{"formula": "gas-phase reaction ZnH(OEt) → ZnH2 + MeCHO", "xc": "PBE0-D3(BJ)", "magnitude of the transition state's imaginary frequency [cm-1]": 563, "C-H distance in the transition state (breaking bond) [Å]": 1.725, "Zn-O distance in the transition state (breaking bond) [Å]": 2.048, "Zn-H distance in the transition state (forming bond) [Å]": 1.635}
{"formula": "amorphous silicon oxycarbide with 9% C and no H (modelled as Si42C10O64)", "case": "one Kr atom, at one cell's lowest site, centred 3.46 Å from the nearest atom of the undisturbed glass, closest contacts Kr to O 3.47 Å and Kr to O 3.61 Å", "xc": "rev-vdW-DF2 on r²SCAN+rVV10 geometries", "remark": "not checked against measurements; the glass is a bond-switching model", "solution energy (from the free gas, negative if bound) [eV]": -0.33}
{"formula": "amorphous phase of In-Ga-Zn-O with 5:1:6 cation stoichiometry", "case": "O atom (neighbours Zn at 1.95 Å (which has 4 O), Zn at 2.07 Å (3 O), In at 2.24 Å (5 O), In at 2.30 Å (6 O); 2.66 Å from the defect) at an O vacancy holding one H (charge 0; as H on metal; the missing O was bonded to 1 In and 3 Zn; nearest metals Zn at 1.9 Å, Zn at 2.0 Å, In at 2.2 Å, Zn at 2.2 Å and Zn at 3.1 Å)", "xc": "r²SCAN", "remark": "not checked against measurements; a learned potential made the glass; it may ionize in a larger cell; this form is never the stable one in HSE06", "isotropic ¹⁷O hyperfine coupling [MHz]": -39.8, "principal ¹⁷O hyperfine value (smallest in size) [MHz]": -34.5, "principal ¹⁷O hyperfine value (middle in size) [MHz]": -35.4, "principal ¹⁷O hyperfine value (largest in size) [MHz]": -49.6}
{"formula": "alpha-Al2O3", "sg": "R-3c", "case": "C on O's site next to a vacancy of O, charge +2, atom: Al with 4 O at 1.80 to 2.09 Å and 1 C at 1.96 Å, 2.0 Å from the defect", "xc": "HSE06 ΔSCF on r²SCAN geometries", "remark": "such values missed their lab check, which had only other elements", "core-level Al 2p binding-energy shift (relative to the perfect crystal) [eV]": 0.18}
{"formula": "Si(100)-(2×1) with two H atoms per dimer, one at each end", "case": "N atom (in C2H6N; bonded to 2 C, and to Si of the surface) of reacted Sn(NMe2)4 (split into C6H18N3Sn (on Si) and C2H6N (on Si)), areal coverage of 0.85 per square nanometer", "xc": "r²SCAN ΔSCF on r²SCAN+rVV10 geometries", "remark": "its lab check passed, but had no case like this; other products may be lower", "core-level N 1s binding energy (from the vacuum level of the adsorbate-free surface, calibrated to one measured line) [eV]": 402.79}
{"formula": "monoclinic HfO2", "case": "hafnium interstitial, total spin moment of 0 μB in the 0 charge state and 1 μB in the -1 charge state", "xc": "r²SCAN", "remark": "one vibration describes it poorly; the host also self-traps holes; such values missed their lab check", "emission width at 0 K (hole capture at charge -1) [eV]": 0.38}
{"formula": "splitting of chemisorbed SiBrCl3 into adsorbed SiBrCl2 and a chlorine adatom on Si-terminated NbSi2(10-12)", "xc": "optB88-vdW//rev-vdW-DF2", "remark": "not checked against measurements", "reaction energy (each species adsorbed separately) [eV]": -1.18}
{"formula": "amorphous In-Zn oxide (In:Zn = 2:1)", "case": "O atom (bonded to 2 In and 1 Zn at 1.97 to 2.21 Å), defect-free, quenched sample 2", "xc": "r²SCAN", "remark": "such values missed their lab check; a learned potential made the glass", "quadrupole coupling C_Q of ¹⁷O [MHz]": 2.43, "field-gradient asymmetry η": 0.83}
{"formula": "Cu", "sg": "Fm-3m", "case": "Mn-H pair (Mn on Cu's site and interstitial H), 108-site supercell", "xc": "r²SCAN", "remark": "not checked against measurements", "binding energy (of the most stable configuration found, positive if they attract) [eV]": 0.013}
{"formula": "post-reaction complex for the gas-phase ligand metathesis Nb(CH3O)5 + SiH2Cl2 → Nb(CH3O)4Cl + SiH2ClOCH3", "case": "multiplicity = 1", "xc": "r²SCAN-D4//ωB97X-D3(BJ)", "remark": "not checked against measurements", "enthalpy at 298 K relative to the separated reactants [kJ/mol]": -111.8}
{"formula": "splitting of chemisorbed MoCl3 into adsorbed MoCl2 and a chlorine adatom on Si-terminated Mo3Si(110)", "xc": "harmonic transition-state theory on r²SCAN+rVV10//rev-vdW-DF2", "remark": "the same calculation in rev-vdW-DF2 missed its lab check on barriers; no saddle was found on the path", "log10 of the forward rate constant in s⁻¹ (200 °C)": 11.0, "log10 of the forward rate constant in s⁻¹ (300 °C)": 11.5, "log10 of the forward rate constant in s⁻¹ (400 °C)": 11.9, "log10 of the backward rate constant in s⁻¹ (300 °C, per site at unit coverages)": 11.2}
{"formula": "C on N's site in free-standing monolayer ZrNCl (β)", "xc": "r²SCAN+rVV10 + SOC", "remark": "one charge is never the lowest in HSE06 (negative U); such values missed their lab check", "transition level above valence band (+1/0) [eV]": 0.93, "transition level below conduction band (+1/0) [eV]": 1.26, "transition level relative to the vacuum level (+1/0) [eV]": -6.01, "transition level above valence band (0/-1) [eV]": 0.93, "transition level below conduction band (0/-1) [eV]": 1.26, "transition level relative to the vacuum level (0/-1) [eV]": -6.02}
{"formula": "HfO2/SiO2 on s-Si0.75Ge0.25(001) (pseudomorphic to Si)", "case": "Si atom (bonded to 3 O at 1.62 to 1.67 Å and 1 Si at 2.52 Å; 1.4 Å from the defect's centre; 2.4 Å into the amorphous SiO2 from the Si0.75Ge0.25/SiO2 interface at the channel's upper face) at an O vacancy (charge 0; 2.2 Å into the amorphous SiO2 from the Si0.75Ge0.25/SiO2 interface at the channel's upper face) in a stack", "xc": "PBEsol ΔSCF on HSE06 geometries", "remark": "atoms' shifts narrowly missed their lab check; one small model of the interface; the alloy is an ordered stand-in; the frozen core made Si's shifts 12% too large in test molecules", "core-level Si 2p binding-energy shift (relative to the same atom without the defect) [eV]": -0.68, "initial-state part of the Si 2p shift (relative to the same atom without the defect) [eV]": -0.10, "final-state (screening) part of the Si 2p shift (relative to the same atom without the defect) [eV]": -0.58}
{"formula": "the reaction Ru(chd)(CO)3* → Ru(CO)3* + chd* on Ru/Si-terminated CsCl-type RuSi(110)", "case": "chd: 1,3-cyclohexadiene", "xc": "optB88-vdW//rev-vdW-DF2", "remark": "this method puts whole depositions too far uphill", "reaction energy (each species adsorbed separately) [eV]": -1.84}
{"formula": "clean W(100)", "case": "one impact of a neutral 15 eV He atom, normal incidence, impact parameters 1.63 Å to top-layer W and 1.06 Å to W at depth 1.5 Å, slab at 0 K, depth measured from the topmost host atom, positive inward", "xc": "r²SCAN molecular dynamics", "remark": "one trajectory, not a mean", "depth of the projectile (at 16.3 fs) [Å]": 0.75, "depth of the projectile (at 20 fs) [Å]": 1.17, "depth of the projectile (at 23.6 fs) [Å]": 1.47, "depth of the projectile (at 32.7 fs) [Å]": 2.09, "depth of the projectile (at 69 fs) [Å]": 1.30, "depth of the projectile (at 100.7 fs) [Å]": -0.74}
{"formula": "zinc-blende GeSi", "sg": "F-43m", "case": "interstitial Fe", "xc": "r²SCAN with HSE06 band edges", "remark": "a lower state may be missing; a further charge may be stable", "highest stable charge [e]": 1, "lowest stable charge [e]": 0.00}